tetragonal ZrTi2Ru in P4/mmm, No. 123 by DFT-r2SCAN => volume 17.1 Å³/atom
orthorhombic TaW in Pmm2, No. 25 by PET-OMAD-S (machine-learned potential) => formation energy 0.05 eV/atom
rhombohedral Lu2YBiO6 in R3, No. 146 by rev-vdW-DF2 (remark: doubtful: it includes the strain energy of another functional's geometry) => formation energy -3.15 eV/atom
rhombohedral CdHgTe2 in R3m, No. 160 by DFT-PBEsol => volume 34.3 Å³/atom
tetragonal MgAg2SnS4 in P-42m, No. 111 by r²SCAN+D3(BJ)-ATM (remark: doubtful) => mean electronic relative permittivity 5.984, long-wavelength refractive index (mean over directions) 2.446
tetragonal Ti2Pt2PbSi in P-4m2, No. 115 by vdW-DF-C09 (remark: doubtful) => electron effective mass 1.05 m_e
CsScS2 in R3m by DFT-PBEsol => mean electronic relative permittivity 6.118, long-wavelength refractive index (mean over directions) 2.474, birefringence (extraordinary less ordinary index) -0.209
trigonal CsGaSbH in P3m1, No. 156 by SevenNet-l3i5+D3(BJ) (machine-learned potential) => elastic constant C44 15.41 GPa, Poisson's ratio (Hill average) 0.317, longitudinal speed of sound in a polycrystal 2.930 km/s, transverse speed of sound in a polycrystal 1.516 km/s, elastic Debye temperature 167.1 K
orthorhombic NaSnBr3 in Cmc21, No. 36, (010)-plane biaxial strain: +0.5% by rVV10 (remark: without LO-TO splitting) => highest zone-center phonon 179 cm-1
rhombohedral Sr2AuP in R-3m, No. 166 by DFT-r2SCAN => lowest optical phonon at the zone centre (negative if imaginary) 62.81 cm⁻¹, mean lattice thermal conductivity at 300 K 1.268 W/(m K), lattice thermal conductivity across the c axis at 300 K 1.380 W/(m K), lattice thermal conductivity along the c axis at 300 K 1.044 W/(m K), mean lattice thermal conductivity at 300 K with a single isotope of each element 1.268 W/(m K)
monoclinic K2CdBr2Cl2 in C2/m, No. 12, (001) biaxial strain, ε_∥ = -2.25%, ε_⊥ = 0 by DFT-HSE06 (remark: without LO-TO splitting) => highest zone-center phonon 237 cm-1
orthorhombic V2Mo in Fmmm, No. 69 by PET-OMat-S (machine-learned potential) => volume 14.2 Å³/atom